| Crystal | Method | Remark | Result |
|---|---|---|---|
| amorphous Co74Si16Ta10 | r2SCAN | a learned potential made the glass | density 9.469 g/cm³; mean coordination 12.4; mean bond length 2.545 Å; formation energy -0.0767 eV/atom |
| a-As29Ge5Te66 | r2SCAN+rVV10 | a learned potential made the glass | density 5.411 g/cm³; Young's modulus 19.1 GPa; mean coordination 2.47; mean bond length 2.675 Å; formation energy 0.108 eV/atom |
| amorphous 50SiO2-25TiO2-25ZnO (mol%) | r2SCAN+rVV10 | a learned potential made the glass | density 3.131 g/cm³; Young's modulus 73.1 GPa; mean coordination of the cations 4.25; mean bond length 1.778 Å; formation energy -2.78 eV/atom |
| amorphous In60Mg22Zn11Sn7 oxide | r2SCAN+rVV10 | a learned potential made the glass | density 6.105 g/cm³; Young's modulus 112 GPa; mean coordination of the cations 5.26; mean bond length 2.114 Å; formation energy -1.95 eV/atom |
| a-Ge37As29Se34 | r2SCAN+rVV10 | a learned potential made the glass | density 4.748 g/cm³; Young's modulus 31.4 GPa; mean coordination 3.02; mean bond length 2.455 Å; formation energy -0.0428 eV/atom |
| amorphous 76SiO2-11.7B2O3-12.3SrO (mol%) | r2SCAN+rVV10 | a learned potential made the glass | density 2.484 g/cm³; Young's modulus 61.4 GPa; mean coordination of the cations 4.09; mean bond length 1.746 Å; formation energy -2.93 eV/atom |
| amorphous 60ZnO-23SnO2-12SiO2-5HfO2 (mol%) | r2SCAN+rVV10 | a learned potential made the glass | density 5.662 g/cm³; Young's modulus 105 GPa; mean coordination of the cations 4.74; mean bond length 1.984 Å; formation energy -1.96 eV/atom |
| amorphous Nb60Ta21Ti19 oxide | r2SCAN+rVV10 | a learned potential made the glass | density 4.791 g/cm³; Young's modulus 74.9 GPa; mean coordination of the cations 5.61; mean bond length 1.952 Å; formation energy -2.95 eV/atom |
| amorphous Hf71Ba29 oxide | r2SCAN+rVV10 | a learned potential made the glass | density 7.798 g/cm³; Young's modulus 88.1 GPa; mean coordination of the cations 6.39; mean bond length 2.327 Å; formation energy -3.62 eV/atom |
| amorphous 67SiO2-13.6Al2O3-19.3SrO (mol%) | r2SCAN+rVV10 | a learned potential made the glass | density 2.765 g/cm³; Young's modulus 71.1 GPa; mean coordination of the cations 4.53; mean bond length 1.916 Å; formation energy -3.10 eV/atom |
| amorphous 58.2ZnO-21.2Ga2O3-20.6SnO2 (mol%) | r2SCAN+rVV10 | a learned potential made the glass | density 5.660 g/cm³; Young's modulus 104 GPa; mean coordination of the cations 4.64; mean bond length 1.968 Å; formation energy -1.77 eV/atom |
| a-Si0.65Ta0.29Y0.06O1.93N0.123 | a learned potential | - | density 3.842 g/cm³; number density 65.00 atoms/nm³; mean coordination of the cations 4.442 |
| amorphous 84.4SnO2-9.2In2O3-6.4Ga2O3 (mol%) | r2SCAN+rVV10 | a learned potential made the glass | density 6.449 g/cm³; Young's modulus 121 GPa; mean coordination of the cations 5.69; mean bond length 2.065 Å; formation energy -1.77 eV/atom |
| a-Si0.63B0.29Al0.08O0.511N0.87 | r2SCAN+rVV10 | a learned potential made the glass | density 2.657 g/cm³; Young's modulus 163 GPa; mean coordination of the cations 3.70; mean bond length 1.654 Å; formation energy -1.62 eV/atom |
| amorphous Sb57Ga5Se38 | r2SCAN+rVV10 | a learned potential made the glass | density 5.573 g/cm³; Young's modulus 25.2 GPa; mean coordination 2.84; mean bond length 2.729 Å; formation energy -0.108 eV/atom |
| a-Ge47Sn14S24Te15 | r2SCAN+rVV10 | a learned potential made the glass | density 4.913 g/cm³; Young's modulus 41.7 GPa; mean coordination 3.24; mean bond length 2.570 Å; formation energy -0.0748 eV/atom |
| a-Si0.63Sr0.21Y0.09Zr0.07O1.335N0.273 | r2SCAN+rVV10 | a learned potential made the glass | density 3.473 g/cm³; Young's modulus 82.4 GPa; mean coordination of the cations 5.00; mean bond length 2.075 Å; formation energy -2.86 eV/atom |
| amorphous 66.7Ta2O5-15SiO2-10ZrO2-8.3HfO2 (mol%) | r2SCAN+rVV10 | a learned potential made the glass | density 6.958 g/cm³; Young's modulus 81.4 GPa; mean coordination of the cations 5.48; mean bond length 1.948 Å; formation energy -3.06 eV/atom |
| a-As43S40Se17 | r2SCAN+rVV10 | a learned potential made the glass | density 3.587 g/cm³; Young's modulus 15.0 GPa; mean coordination 2.44; mean bond length 2.337 Å; formation energy -0.0504 eV/atom |
| amorphous Hf90La10 oxynitride with 33% N | r2SCAN+rVV10 | a learned potential made the glass | density 9.591 g/cm³; Young's modulus 146 GPa; mean coordination of the cations 6.10; mean bond length 2.176 Å; formation energy -3.03 eV/atom |
| a-Si0.4Al0.31Hf0.29O0.942N0.602 | r2SCAN+rVV10 | a learned potential made the glass | density 5.287 g/cm³; Young's modulus 163 GPa; mean coordination of the cations 4.70; mean bond length 1.898 Å; formation energy -2.45 eV/atom |
| amorphous 79.6TiO2-4.7Ta2O5-8.4HfO2-7.3ZrO2 (mol%) | r2SCAN+rVV10 | a learned potential made the glass | density 4.900 g/cm³; Young's modulus 127 GPa; mean coordination of the cations 5.78; mean bond length 1.974 Å; formation energy -3.32 eV/atom |